Task: estimate the PET-OMat-S (machine-learned potential) result for CoSbTi<sub>2</sub> (P2<sub>1</sub>/m) (remark: without LO-TO splitting).
Answer: highest zone-center phonon 280 cm⁻¹

Q: What does MACE-MPA-0 (machine-learned potential) give for H<sub>2</sub>KO<sub>3</sub>PTe (Cm) (remark: without LO-TO splitting)?
A: The highest zone-center phonon is 2715 cm⁻¹.

Task: estimate the MACE-MPA-0 (machine-learned potential) result for Ca3Ga2O6 (I4/mmm) (remark: without LO-TO splitting).
Answer: highest zone-center phonon 666 cm⁻¹

Task: estimate the HSE06 hybrid DFT result for AlMgNi<sub>2</sub> (P6<sub>3</sub>/mmc) (remark: without LO-TO splitting).
Answer: highest zone-center phonon 347 cm⁻¹

Task: estimate the Stillinger-Weber (force field) result for Hg<sub>2</sub>SeTe<sub>5</sub>Zn<sub>4</sub> (P3m1) (remark: without LO-TO splitting).
Answer: highest zone-center phonon 295 cm⁻¹

Task: estimate the HSE06 hybrid DFT result for Y2Fe2In (Cmmm) (remark: without LO-TO splitting).
Answer: highest zone-center phonon 362 cm⁻¹

Task: estimate the GGA-PBEsol result for AsNa<sub>2</sub>O<sub>4</sub>Tl (I-42m) (remark: without LO-TO splitting).
Answer: highest zone-center phonon 766 cm⁻¹

Task: estimate the GGA-PBEsol result for Hf<sub>2</sub>O<sub>8</sub>SiTi (Cmm2) (remark: without LO-TO splitting).
Answer: highest zone-center phonon 831 cm⁻¹

Q: What does MACE-MPA-0 (machine-learned potential) give for AgCuPdSe<sub>4</sub> (Imma) (remark: doubtful: it relaxed to a cell whose proportions differ from the given one's by over 8%; without LO-TO splitting)?
A: The highest zone-center phonon is 208 cm⁻¹.

Task: estimate the PET-OMat-S (machine-learned potential) result for AgAuIn<sub>2</sub>Pd<sub>2</sub> (P3m1) (remark: without LO-TO splitting).
Answer: highest zone-center phonon 151 cm⁻¹

Task: estimate the PET-OMat-S (machine-learned potential) result for Ni<sub>3</sub>Si<sub>2</sub>Ti (C2/m) (remark: without LO-TO splitting).
Answer: highest zone-center phonon 477 cm⁻¹

Q: What does MACE-MPA-0 (machine-learned potential) give for MgLa2ZrO6 (R-3) (remark: without LO-TO splitting)?
A: The highest zone-center phonon is 669 cm⁻¹.

Task: estimate the EAM (force field) result for PdPt<sub>2</sub>Ta<sub>3</sub> (P4/mmm) (remark: doubtful: it relaxed to a cell whose proportions differ from the given one's by over 8%; without LO-TO splitting).
Answer: highest zone-center phonon 151 cm⁻¹

Q: What does GGA-PBEsol give for Co<sub>3</sub>FeNi (P2<sub>1</sub>/m) (remark: without LO-TO splitting)?
A: The highest zone-center phonon is 288 cm⁻¹.

Task: estimate the HSE06 hybrid DFT result for Ga<sub>4</sub>GePb<sub>4</sub>S<sub>12</sub> (P-42<sub>1</sub>c) (+3.6% (001) biaxial strain) (remark: without LO-TO splitting).
Answer: highest zone-center phonon 391 cm⁻¹

Task: estimate the MACE-MPA-0 (machine-learned potential) result for BiCuO2 (R-3m) (remark: without LO-TO splitting).
Answer: highest zone-center phonon 566 cm⁻¹